{"formula": "CS₂", "sg": "Pbcn, #60", "case": "at 1.5 GPa", "xc": "r²SCAN-L", "theoretical direct gap E_g,dir [eV]": 2.724}
{"formula": "PtMo₃B₄", "sg": "Pmmm, #47", "case": "+1% uniaxial strain along [100]", "xc": "r2SCAN", "reflectance R at λ = 589 nm [%]": 60.08, "index of refraction at 589 nm": 3.169, "extinction coefficient κ (λ = 589 nm)": 3.791, "index of refraction at 193 nm": 2.120, "extinction coefficient κ (λ = 193 nm)": 2.307}
{"formula": "Se₂S", "sg": "P1, #1", "case": "-1.2% biaxial strain in the (001) plane", "xc": "HSE06+D3", "theoretical electronic band gap [eV]": 2.39}
{"formula": "SnNi₅", "sg": "C2/m, #12", "case": "no spin", "xc": "PBEsol", "atomic volume [Å³/atom]": 11.7}
{"formula": "GaRuMnNb", "sg": "F-43m, #216", "xc": "PBEsol", "net magnetization [μB per atom]": 0.23}
{"formula": "Al₃PtFe₂", "sg": "P4/mmm, #123", "case": "+2% uniaxial strain along [100]", "xc": "PBEsol", "net magnetization [μB per atom]": 0.09}
{"formula": "Sr2Nb2O7", "sg": "Cmc21", "case": "-3% uniaxial strain along [100]", "xc": "r2SCAN", "hole conductivity effective mass (directional harmonic mean) [m0]": 2.160, "σ (uniaxial, tension positive) [GPa]": -5.785}
{"formula": "ZnSnPb₅S₇", "sg": "R3m, #160", "xc": "r2SCAN", "theoretical direct gap E_g,dir [eV]": 0.836}